Simulation summary

- Cs2RhH5 (Cmcm): HSE06 calculated smallest direct gap 2.53 eV
- NdZn (Cmcm): r2SCAN mass per unit volume 6.94 g/cm³, DOS at the Fermi level 0.806 per eV per atom
- Cd2I6Mn (Pm): r2SCAN+U calculated energy gap 2.34 eV
- PbPdF6 (R-3): PBE max. atomic moment 1.25 μB, spontaneous magnetization 0.18 T